Simulation summary

## CsF4H5I2O6 (P21/c, No. 14)
r²SCAN shifted to the HSE06 gap results
n∞: 1.67
optical permittivity ε_opt: 2.80
589 nm refractive index: 1.70
optical anisotropy Δn in the long-wavelength limit: 0.070
birefringence Δn at 589 nm: 0.078
Abbe no.: 37

## CoF6Li2Ni (R3, No. 146)
r²SCAN+U shifted to the HSE06 gap results
n∞: 1.50
optical permittivity ε_opt: 2.24
589 nm refractive index: 1.51
optical anisotropy Δn in the long-wavelength limit: 0.003
birefringence Δn at 589 nm: 0.003
Abbe no.: 73

## HgMgP4Si2 (I-4, No. 82)
r²SCAN shifted to the HSE06 gap results
n∞: 3.06
optical permittivity ε_opt: 9.39
589 nm refractive index: 3.48
optical anisotropy Δn in the long-wavelength limit: 0.061
birefringence Δn at 589 nm: 0.065
direct absorption edge (α = 1 μm⁻¹): 2.41 eV

## calcium metatantalate (CaTa2O6) (Fm-3m, No. 225)
r²SCAN shifted to the HSE06 gap results
n∞: 2.09
optical permittivity ε_opt: 4.36
589 nm refractive index: 2.15
Abbe no.: 23
direct absorption edge (α = 1 μm⁻¹): 4.36 eV
calculated onset energy in excess of the band gap Eg: 0.76 eV

## Cl4FTa (I-4, No. 82)
r²SCAN+rVV10 shifted to the HSE06 gap results
n∞: 1.88
optical permittivity ε_opt: 3.53
589 nm refractive index: 1.94
optical anisotropy Δn in the long-wavelength limit: 0.158
birefringence Δn at 589 nm: 0.186
Abbe no.: 18

## CaNd2S2F4 (I4/mmm)
r²SCAN shifted to the HSE06 gap results
n∞: 2.10
optical permittivity ε_opt: 4.43
589 nm refractive index: 2.18
optical anisotropy Δn in the long-wavelength limit: 0.146
birefringence Δn at 589 nm: 0.186
direct absorption edge (α = 1 μm⁻¹): 3.12 eV

## Ba2Bi4Ca3 (P21/c, No. 14)
r²SCAN+rVV10 shifted to the HSE06 gap results
n∞: 3.67
optical permittivity ε_opt: 13.5
589 nm refractive index: 3.50
optical anisotropy Δn in the long-wavelength limit: 0.621
birefringence Δn at 589 nm: 0.652
direct absorption edge (α = 1 μm⁻¹): 0.88 eV

## Cl6CsCu (P-1, No. 2)
r²SCAN+rVV10 shifted to the HSE06 gap results
n∞: 2.01
optical permittivity ε_opt: 4.06
589 nm refractive index: 2.05
optical anisotropy Δn in the long-wavelength limit: 0.146
birefringence Δn at 589 nm: 0.759
direct absorption edge (α = 1 μm⁻¹): 1.97 eV

## Rb2TcOCl5 (I4mm)
r²SCAN+rVV10 shifted to the HSE06 gap results
n∞: 1.86
optical permittivity ε_opt: 3.46
589 nm refractive index: 1.93
optical anisotropy Δn in the long-wavelength limit: 0.080
birefringence Δn at 589 nm: 0.105
direct absorption edge (α = 1 μm⁻¹): 2.50 eV

## Br3Cs7O2 (I4/mmm, No. 139)
r²SCAN+rVV10 shifted to the HSE06 gap results
n∞: 1.70
optical permittivity ε_opt: 2.89
589 nm refractive index: 1.75
optical anisotropy Δn in the long-wavelength limit: 0.040
birefringence Δn at 589 nm: 0.074
direct absorption edge (α = 1 μm⁻¹): 3.19 eV

## Cs3Ge2BO7 (C2/c)
r²SCAN shifted to the HSE06 gap results
n∞: 1.68
optical permittivity ε_opt: 2.81
589 nm refractive index: 1.70
optical anisotropy Δn in the long-wavelength limit: 0.006
birefringence Δn at 589 nm: 0.005
Abbe no.: 54

## CeRhSe3 (Pnma, No. 62)
r²SCAN shifted to the HSE06 gap results
n∞: 4.09
optical permittivity ε_opt: 16.7
589 nm refractive index: 3.79
optical anisotropy Δn in the long-wavelength limit: 0.609
birefringence Δn at 589 nm: 0.514
direct absorption edge (α = 1 μm⁻¹): 0.92 eV